Calculated properties

Crystal, Case, Theory, Remark, Result
a-SiO2 slab with 4.1 surface OH per nm², "tetrakis(tert-butoxo)hafnium adsorbed on a full inhibitor layer of trimethoxy(propyl)silane (bound by Si(nPr)(OMe)3 + H* → SiC5H13O2* + CH4O; 2.8 per nm²), 1.45 nm² of surface per supercell", transition-state theory on optB88-vdW//r²SCAN+rVV10, not checked against measurements; one patch of a glass that a learned potential made; the slab has a lower form; with estimated vibrations, log10 k_des (k_des in s⁻¹) for desorption of the intact molecule at 150 °C 7.2; log10 k_des (k_des in s⁻¹) for desorption of the intact molecule at 250 °C 9.8; log10 k_des (k_des in s⁻¹) for desorption of the intact molecule at 350 °C 11.6
clean Ru(0001), "tetrakis(ethylmethylamido)hafnium adsorbed on a full inhibitor layer of 3-hexyne (bound by hexyne → C6H9* + ½ H2; 3.2 per nm²), 1.57 nm² of surface per supercell", transition-state theory on r²SCAN+rVV10, not checked against measurements; with estimated vibrations, log10 k_des (k_des in s⁻¹) for desorption of the intact molecule at 150 °C 11.7